According to r2SCAN meta-GGA, hexagonal Ag4MgCa in P6/mmm, no. 191 has an interband ε2 at 3 eV of 1.6 and an interband ε2 at 5 eV of 3.4.
According to r²SCAN shifted to the HSE06 gap, RbZn4Sb3O12 in R3 has a long-wavelength refractive index of 1.88, an optical permittivity ε_opt of 3.52, a n at 589 nm of 1.91, a Δn(λ → ∞) of 0.002, a Δn at 589 nm of 0.002 and a Vd of 32.
According to HSE06 hybrid DFT, monoclinic Cs6HI3Cl2 in C2/m, no. 12 has a calculated E_gap of 4.3 eV.
According to r²SCAN+rVV10 shifted to the HSE06 gap, monoclinic Sc2YK3Se6 in C2/m, no. 12 has a calculated absorption edge offset above Eg of 0.74 eV, a direct absorption onset at α = 10 μm⁻¹ of 3.30 eV, an α_dir(589 nm) of 0.00 per μm and a η_max of an ideal 0.5 μm thick solar cell (direct transitions only) of 2.2 %.
At the r2SCAN meta-GGA level, monoclinic ZnCa2P2 in P2_1/c, no. 14 shows a VB1–VB2 splitting of 0.00 eV.
According to r²SCAN+rVV10, trigonal LaBa2Se3 in P-3m1, no. 164 has an unscreened Drude plasma energy of 2.70 eV, a lowest bare plasma energy over all polarisations of 1.47 eV, a lowest bulk plasmon energy of 1.30 eV, an interband absorption edge of 0.40 eV, a transparency window width above the plasmon energy of 0.10 eV and a solar energy absorption of an opaque layer of 72 %.
According to r2SCAN meta-GGA, Sc4HfIn5 in P4/mmm has an average imaginary part of the interband relative permittivity (800–2500 nm) of 24.
At the r²SCAN+rVV10 level, trigonal InCsGeCl6 in P312, no. 149 shows a formation energy per atom of -1.5 eV atom⁻¹.
According to r2SCAN meta-GGA, orthorhombic Nb2YbNa2O7 in Imm2, no. 44 has a charge-current spin polarization Pj of 17 %.
According to r2SCAN meta-GGA, hexagonal V3GeC2 in P6_3/mmc, no. 194 has a plasma frequency of 3.63 eV, a root mean square (RMS) electron velocity on the Fermi surface of 2.76 ×10⁵ m/s, a ρλ of 11.5 ×10⁻¹⁶ Ω m², a lowest free-carrier plasma energy of 2.83 eV, a ħω_p (max) of 3.97 eV and a product of resistivity and electron mean free path along the most favourable axis of 10.1 ×10⁻¹⁶ Ω m².
According to r²SCAN+U, rhombohedral PuPb2RbO6 in R3, no. 146 has a Rb 4p PDOS per atom integrated over occupied states of 5.9, a VBM-referenced center of mass of the occupied Rb 4p partial DOS of -9.60 eV, a Pb 6s PDOS per atom integrated over occupied states of 1.8, a VBM-referenced center of mass of the occupied Pb 6s partial DOS of -5.57 eV, a Pb 6p PDOS per atom integrated over occupied states of 0.9 and a VBM-referenced center of mass of the occupied Pb 6p partial DOS of -3.05 eV.
At the r2SCAN meta-GGA level, cubic IrNiNb6 in Pm-3, no. 200 shows a mean Bader charge on niobium atoms of 0.57 e, a mean Bader charge on nickel atoms of -1.18 e and a mean Bader charge on iridium atoms of -2.26 e.
According to r²SCAN+rVV10, La2GaAs in Cmcm has a mean Bader atomic volume of lanthanum of 25.1 Å³, a mean Bader atomic volume of gallium of 30.6 Å³ and a mean Bader atomic volume of arsenic of 36.5 Å³.
At the r²SCAN+rVV10 level, hexagonal Bi3Ca5 in P6_3/mcm, no. 193 shows a density of states at the Fermi level with spin-orbit coupling of 0.10 per eV per atom.
According to r2SCAN meta-GGA, trigonal NiRbIO6 in P312, no. 149 has a VB1–VB2 splitting of 0.22 eV.
At the r²SCAN shifted to the HSE06 gap level, Na2In2B2P4O16(OH)2 in P21/c shows a direct absorption onset at α = 1 μm⁻¹ of 6.87 eV, a calculated absorption edge offset above Eg of 0.57 eV, a direct absorption onset at α = 10 μm⁻¹ of 7.58 eV, an α_dir(589 nm) of 0.00 per μm and a η_max of an ideal 0.5 μm thick solar cell (direct transitions only) of 0.0 %.
According to r²SCAN+rVV10, monoclinic AlSr2Te4 in P2_1/m, no. 11 has a mean Bader charge on strontium atoms of 1.50 e, a mean Bader charge on aluminum atoms of 1.98 e and a mean Bader charge on tellurium atoms of -1.24 e.
At the r2SCAN meta-GGA level, monoclinic Mn2Sc2Si2C in C2/m, no. 12 shows an elastic shear modulus of 84.9 GPa, a Young's modulus E of 211 GPa, a Poisson ratio (ν) of 0.24, a density ρ of 4.51 g/cc, a bulk modulus B of 137 GPa and a universal elastic anisotropy index of 0.50.
According to r²SCAN+rVV10 shifted to the HSE06 gap, C7H16N2O4 in P21 has a n at 589 nm along the indicatrix axis 36° from the crystallographic c axis of 1.56, an index of refraction for b-polarized light (589 nm) of 1.57 and a n (λ = 589 nm, E at 33° to a) of 1.59.
At the r2SCAN meta-GGA level, Rh4CuGa5 in P4/mmm shows an electric field gradient Vzz at Cu of -1.07 ×10²¹ V/m², a ηQ(Cu) of 0.00, an abs(CQ) for Cu of 5.68 MHz and a highest Cu NQR frequency of 2.84 MHz.
According to r2SCAN meta-GGA, cubic Pb3Gd in Pm-3m, no. 221 has a Re εr at 633 nm wavelength of -18 and an imaginary dielectric function ε2(633 nm) of 22.
At the r²SCAN+rVV10 level, tetragonal HfP2S8 in P-4n2, no. 118 shows a shortest P–S bond length of 1.99 Å, a minimum S–S interatomic distance of 2.07 Å and a shortest Hf–S bond length of 2.59 Å.
According to r2SCAN meta-GGA, monoclinic Sn2Co2YLaC in Cm, no. 8 has a stiffness coefficient c46 of 4.5 GPa.
According to r²SCAN+rVV10, orthorhombic Bi2Zr3Sb in Cmcm, no. 63 has a λ at the reflectance dip of 440 nm and a reflectance at the dip of 45 %.